Computed values

When Zr4GeP2 (P21/m) is calculated with optB86b-vdW, the electronic DOS in a window of about ±0.4 eV centered on the Fermi energy is 0.507 states/eV per atom.
We ran DFT (r2SCAN) on a neutral missing Ti atom in LaSb2Ti (No. 129) (32-atom cell) and found that its electronic DOS in a window of about ±0.4 eV centered on the Fermi energy is 0.716 states/eV per atom.
We ran r2SCAN+SOC on AsAuBi2 (No. 160) and found that its electronic DOS in a window of about ±0.4 eV centered on the Fermi energy is 0.414 states/eV per atom.
When SSeV2 (No. 26) is calculated with SCAN, the electronic DOS in a window of about ±0.4 eV centered on the Fermi energy is 0.771 states/eV per atom.
We ran mBEEF on Mn3Ti2V6Zr (No. 71) and found that its electronic DOS in a window of about ±0.4 eV centered on the Fermi energy is 0.965 states/eV per atom and its ΔE_mix vs. Immm TiV2Mn and Immm ZrV2Mn is 0.434 meV atom⁻¹.
We ran hybrid DFT (HSE06) on CrPt4Cu3 (C2/m) and found that its electronic DOS in a window of about ±0.4 eV centered on the Fermi energy is 0.349 states/eV per atom and its maximum local spin moment is 3.264 Bohr magnetons.
When a neutral missing Ga atom (next to 6 Ga and 8 Rh) in Ga3Rh4Sc (No. 47) (32-atom cell) is calculated with DFT (PBEsol), the electronic DOS in a window of about ±0.4 eV centered on the Fermi energy is 0.291 states/eV per atom.
When In2NNi6 (No. 123) is calculated with MS-PBEl, the electronic DOS in a window of about ±0.4 eV centered on the Fermi energy is 0.733 states/eV per atom.
When a neutral Sb vacancy in U2SbN2 (I4/mmm) (25-atom cell) is calculated with DFT (PBEsol), the electronic DOS in a window of about ±0.4 eV centered on the Fermi energy is 1.710 states/eV per atom, the spin polarisation in the vicinity of the Fermi level is 84.67 %, the total spin magnetic moment of the cell is 17.96 Bohr magnetons and the maximum local spin moment is 1.325 Bohr magnetons.
We ran HISS on CGaTi2 (No. 166) and found that its electronic DOS in a window of about ±0.4 eV centered on the Fermi energy is 0.249 states/eV per atom.
When a neutral missing Ni atom in Ni4RhTa (No. 216) (24-atom cell) is calculated with DFT (PBEsol), the electronic DOS in a window of about ±0.4 eV centered on the Fermi energy is 1.231 states/eV per atom.
We ran DFT (PBEsol) on MnNiP (No. 189) and found that its electronic DOS in a window of about ±0.4 eV centered on the Fermi energy is 0.647 states/eV per atom, its spin polarisation in the vicinity of the Fermi level is -47.92 % and its maximum local spin moment is 2.139 Bohr magnetons.
When Pd3Sc2Sn2 (No. 160) is calculated with SOGGA, the electronic DOS in a window of about ±0.4 eV centered on the Fermi energy is 0.593 states/eV per atom.
We ran DFT (r2SCAN) on Fe2P-type GePd2 and found that its electronic DOS in a window of about ±0.4 eV centered on the Fermi energy is 0.229 states/eV per atom, its G_Hill is 40.07 GPa, its Hill-averaged Young's modulus is 111.3 GPa, its elastic tensor component C11 is 225.3 GPa, its elastic tensor component C12 is 144.8 GPa and its elastic tensor component C13 is 158.7 GPa.
We ran DFT (r2SCAN) on TaWN (P3m1) and found that its electronic DOS in a window of about ±0.4 eV centered on the Fermi energy is 0.608 states/eV per atom.
We ran DFT (PBEsol) on Cd3LaMgSr3 (No. 139) and found that its electronic DOS in a window of about ±0.4 eV centered on the Fermi energy is 0.800 states/eV per atom and its ΔE_mix vs. P4/mmm Sr3Mg4La and P4/mmm Sr3Cd4La is -0.320 meV atom⁻¹.
When Ga2N2Nb3Ta3 (No. 8) is calculated with DFT (r2SCAN), the electronic DOS in a window of about ±0.4 eV centered on the Fermi energy is 0.413 states/eV per atom, the G_Hill is 104.3 GPa, the Hill-averaged Young's modulus is 272.1 GPa, the ΔE_mix vs. Cmcm Ta3GaN and Cmcm Nb3GaN is -6.029 meV atom⁻¹, the isotropic Poisson ratio (VRH) is 0.304 and the longitudinal sound velocity v_l (polycrystalline) is 5.699 km/s.
We ran DFT (PBEsol) on a Mo-for-Zr substitution in Ni2Si2Zr (No. 139) (1 in 5) and found that its electronic DOS in a window of about ±0.4 eV centered on the Fermi energy is 0.582 states/eV per atom.
We ran DFT (PBEsol) on CdPb3Sn2Te6 (No. 6) and found that its electronic DOS in a window of about ±0.4 eV centered on the Fermi energy is 0.135 states/eV per atom.
When a Bi-for-Zr substitution in SZr (No. 129) (1 in 16) is calculated with DFT (PBEsol), the electronic DOS in a window of about ±0.4 eV centered on the Fermi energy is 0.574 states/eV per atom.
We ran DFT (LDA) on a neutral Sn vacancy (site 1 of 3) in Sn5HgSe6 (C2/m) (36-atom cell) and found that its electronic DOS in a window of about ±0.4 eV centered on the Fermi energy is 0.340 states/eV per atom.
When a Mg-for-In substitution in AuIn2 (No. 225) (1 in 16) is calculated with DFT (r2SCAN) (remark: doubtful), the electronic DOS in a window of about ±0.4 eV centered on the Fermi energy is 0.298 states/eV per atom.
We ran DFT (PBEsol) on Co4Sc3Ta (No. 123) and found that its electronic DOS in a window of about ±0.4 eV centered on the Fermi energy is 0.730 states/eV per atom, its spin polarisation in the vicinity of the Fermi level is 10.61 % and its maximum local spin moment is 0.556 Bohr magnetons.
We ran HSE12s on a neutral Bi-on-As antisite in Ga4AsBi3 (P-43m) (32-atom cell) and found that its electronic DOS in a window of about ±0.4 eV centered on the Fermi energy is 0.033 states/eV per atom.
When a neutral missing S atom (3-fold site) in AuNi4S8 (No. 216) (26-atom cell) is calculated with DFT (r2SCAN), the electronic DOS in a window of about ±0.4 eV centered on the Fermi energy is 0.493 states/eV per atom.
When Hf4InN3 (P63/mmc) is calculated with SCAN+rVV10, the electronic DOS in a window of about ±0.4 eV centered on the Fermi energy is 0.230 states/eV per atom.
When In3S4 (No. 65) is calculated with hybrid DFT (HSE06), the electronic DOS in a window of about ±0.4 eV centered on the Fermi energy is 0.118 states/eV per atom.
When a neutral missing Se atom (site 3 of 4) in NaSe8Ti5 (No. 12) (28-atom cell) is calculated with HSE12s, the electronic DOS in a window of about ±0.4 eV centered on the Fermi energy is 0.371 states/eV per atom.
When Zr2Ti5N7 (R-3m) is calculated with DFT (PBEsol), the electronic DOS in a window of about ±0.4 eV centered on the Fermi energy is 0.388 states/eV per atom.
We ran DFT (PBEsol) on a neutral Mg-on-Rh antisite defect in MgO8Rh3Zn2 (No. 166) (28-atom cell) and found that its electronic DOS in a window of about ±0.4 eV centered on the Fermi energy is 0.582 states/eV per atom.
When a Nb-for-Ti substitution in AlCTi2 MAX phase (1 in 16) is calculated with HISS, the electronic DOS in a window of about ±0.4 eV centered on the Fermi energy is 0.263 states/eV per atom.
We ran rev-vdW-DF2 on a Ga-for-Mo substitution in C4MoSi2Ta (No. 156) (1 in 4) and found that its electronic DOS in a window of about ±0.4 eV centered on the Fermi energy is 0.361 states/eV per atom.